Compound	Symmetry	System	Functional	Remark	Result
L12 NiFe$_3$(111) surface	-	film thickness 8.0 Å	GGA-PBEsol	-	density of states within about 0.2 eV of the Fermi level 1.262 states/eV per atom; spin polarisation near the Fermi level -30.01 %; largest spin moment on one atom 2.596 μB
MoN	Amm2, orthorhombic	-3% biaxial strain in the (10$\bar{1}$0) plane	GGA-PBEsol	-	lattice constant a 2.741 Å; lattice constant b 2.759 Å; lattice constant c 5.034 Å
Au$_4$V	I4/m, tetragonal	-	GGA-PBEsol	-	volume 16 Å³/atom
IrPt3GeSi3	Pm	-	PET-OMat-S (machine-learned potential)	-	shear modulus (Hill average) 71.51 GPa; Young's modulus (Hill average) 189.2 GPa; Poisson's ratio (Hill average) 0.323
PtZrGe(110) surface	F$\bar{4}$3m, cubic	film thickness 4.3 Å	HSE06 hybrid DFT	doubtful: the step to a band edge, which was taken from another method's bands, may not hold here	electron affinity 3.6 eV
MoTiZr$_2$Si$_8$	P2, monoclinic	-	AM05	-	density of states within about 0.4 eV of the Fermi level 0.313 states/eV per atom
GeAsSe	-	In$_{\mathrm{Ge}}$ defect (site 2 of 2) in a sheet, 1 in every 8 substituted	GGA-PBEsol	-	substitution energy 0.7 eV
InScSi$_2$O$_7$	C2, monoclinic	-	DFT-LDA	-	hole mass (harmonic mean over directions) 2.165 m_e; shear modulus (Hill average) 69.27 GPa; Young's modulus (Hill average) 183.5 GPa; highest zone-centre vibration of the computed cell 1147 cm⁻¹; energy of mixing from In2Si2O7 and Sc2Si2O7 in the C2/m structure 4.261 meV/atom
MoWN(110) surface	Imma, orthorhombic	film thickness 5.9 Å	GGA-PBEsol	-	surface energy 3.0 J/m2
ZrSSe	P3m1, trigonal	neutral S$_{\mathrm{Se}}$ defect (site 2 of 3), vs. pure elements, 36 atoms/cell	MACE-MPA-0 (machine-learned potential)	doubtful: it includes the strain energy of another functional's geometry	defect formation energy -0.3 eV
Cd$_2$SeTe(11$\bar{2}$0) surface	P3m1, trigonal	film thickness 4.5 Å	HSE06@PBE	-	calculated smallest direct gap 2.858 eV
NbMoS4	Cm	-	GFN1-xTB (tight binding)	-	density of states within about 0.4 eV of the Fermi level 0.584 states/eV per atom